Simulation summary

At the r2SCAN+rVV10 level, SnBrI [Pnma] (under biaxial strain of +1% in the (001) plane) shows a directional harmonic mean hole mass ⟨1/mh*⟩⁻¹ of 0.590 m0, a strain energy of 0.578 meV/atom and an average in-plane stress (tensile positive) of 0.272 GPa.

According to GGA-PBEsol, FeVSrP₂ [I4̄m2] has a magnetic moment per atom of 0.2 μB per atom.

According to HSE06, Al₄PtNiIr₄Mn₂Nb₄ [I4̄2m] (remark: doubtful: it includes the strain energy of another functional's geometry) has a formation enthalpy of -0.5 eV/atom.

According to HSEsol, NbV₄Ti [F4̄3m] has a calculated bandgap of 0.0 eV.